DFT results

Within r²SCAN+rVV10, monoclinic CaSO4·2H2O (space group C2/c, #15) is found to have an electron effective mass of 0.56 m₀.
Within r²SCAN+rVV10, triclinic C13H14BN3O (space group P1, #1) is found to have an electron effective mass of 3.20 m₀.
monoclinic CmO(OH) (space group P21/m, #11) was studied in r²SCAN, where its electron effective mass equals 0.46 m₀.
rhombohedral AgZnF3 (space group R-3, #148) was studied in r²SCAN, where its electron effective mass equals 0.48 m₀.
Within r²SCAN, monoclinic CuAuSe2S2 (space group P21/m, #11) is found to have an electron effective mass of 0.33 m₀.
Within r²SCAN, monoclinic LaTaN3 (space group C2/m, #12) is found to have an electron effective mass of 1.20 m₀.
MnTi3O8 (space group P63mc) was studied in r²SCAN+U, where its electron effective mass equals 6.00 m₀.
C4H5N2SCl (space group Cmcm) was studied in r²SCAN+rVV10, where its electron effective mass equals 5.60 m₀.